First-principles data

According to r2SCAN + T-matrix and Boltzmann transport, a substitutional iridium impurity at the silicon site (Ir_Si) in zinc-blende Ge0.5Si0.5 (modeled as ordered, q = +1 defects at 1E20/cm³, no phonon scattering by electrons or holes) (remark: this method missed its lab check on dopants that give free carriers; the real, disordered material conducts heat much less well) has a phononic thermal conductivity kph at 200 K of 51.4 W/(m K), a phononic thermal conductivity kph at 400 K of 32.3 W/(m K) and a phononic thermal conductivity kph at 600 K of 24.9 W/(m K).

According to HSE06 (partly with r2SCAN force constants) + T-matrix and Boltzmann transport, a substitutional beryllium impurity at the gallium site (Be_Ga) in monoclinic Ga2O3 (tetrahedrally coordinated Ga site, charge state +1, free-carrier scattering neglected, defect concentration 1 × 10²⁰ cm⁻³, directionally averaged) (remark: the same calculation in r2SCAN missed its lab check on dopants that give free carriers; the defect's scattering is probably a little low) has a phononic thermal conductivity kph at 200 K of 18.9 W/(m K), a phononic thermal conductivity kph at 400 K of 9.75 W/(m K) and a phononic thermal conductivity kph at 600 K of 6.73 W/(m K).

At the PBEsol (partly with r2SCAN force constants) + T-matrix and Boltzmann transport level, a cobalt interstitial defect (Co_i) in zinc-blende BAs (defect charge +1, spin moment 2 μB, concentration 1·10²⁰ cm⁻³, neglecting scattering by free electrons and holes) (remark: the same calculation in r2SCAN missed its lab check on dopants that give free carriers; leaves out scattering by the defect's spin or reorientation; from a small supercell, whose images affect the defect strongly) shows a phononic thermal conductivity kph at 200 K of 218 W/(m K), a phononic thermal conductivity kph at 400 K of 124 W/(m K) and a phononic thermal conductivity kph at 600 K of 95.2 W/(m K).

According to PBEsol (partly with r2SCAN force constants) + T-matrix and Boltzmann transport, Pb on C's site in 3C-SiC (F-43m) (charge +3, 3 unpaired electrons, no free-carrier scattering, 1e20 defects/cm³) (remark: the same calculation in r2SCAN missed its lab check on dopants that give free carriers; the defect's scattering is probably a little low; leaves out scattering by the defect's spin or reorientation; from a small supercell, whose images affect the defect strongly) has a phononic thermal conductivity kph at 200 K of 161 W/(m K), a phononic thermal conductivity kph at 400 K of 120 W/(m K) and a phononic thermal conductivity kph at 600 K of 94.2 W/(m K).

According to r2SCAN + T-matrix and Boltzmann transport, a substitutional molybdenum impurity at the indium site (Mo_In) in bixbyite In2O3 (C2 In site, +2 charge, spin-polarized with 1 unpaired electron(s), phonon–carrier scattering neglected, defect density 1e20 cm⁻³) (remark: this method missed its lab check on dopants that give free carriers; the defect's scattering is probably a little low; leaves out scattering by the defect's spin or reorientation) has a phononic thermal conductivity kph at 200 K of 19.7 W/(m K), a phononic thermal conductivity kph at 400 K of 8.95 W/(m K) and a phononic thermal conductivity kph at 600 K of 6.05 W/(m K).

According to HSE06 (partly with r2SCAN force constants) + T-matrix and Boltzmann transport, a substitutional arsenic impurity at the oxygen site (As_O) in wurtzite BeO (uncharged, 1 unpaired spin per defect, 1×10^20 defects per cm³, mean over directions) (remark: the same calculation in r2SCAN missed its lab check; leaves out scattering by the defect's spin or reorientation; from a small supercell, whose images affect the defect strongly) has a phononic thermal conductivity kph at 200 K of 156 W/(m K), a phononic thermal conductivity kph at 400 K of 111 W/(m K) and a phononic thermal conductivity kph at 600 K of 85.6 W/(m K).

At the PBEsol (partly with r2SCAN force constants) + T-matrix and Boltzmann transport level, a magnesium interstitial defect (Mg_i) in rutile GeO2 (P42/mnm, #136) (q = +2, defect density 1×10²⁰ cm⁻³, without phonon-carrier scattering, orientational average) (remark: the same calculation in r2SCAN missed its lab check on dopants that give free carriers; the defect's scattering is probably a little low) shows a phononic thermal conductivity kph at 200 K of 43.1 W/(m K), a phononic thermal conductivity kph at 400 K of 22.7 W/(m K) and a phononic thermal conductivity kph at 600 K of 15.7 W/(m K).

At the PBEsol (partly with r2SCAN force constants) + T-matrix and Boltzmann transport level, a substitutional tin impurity at the zinc site (Sn_Zn) in ZnTe (q = 0, Sn displaced into an interstitial–vacancy-like geometry, n_def = 1 × 10²⁰ cm⁻³) (remark: the same calculation in r2SCAN missed its lab check) shows a phononic thermal conductivity kph at 200 K of 10.6 W/(m K), a phononic thermal conductivity kph at 400 K of 6.60 W/(m K) and a phononic thermal conductivity kph at 600 K of 4.78 W/(m K).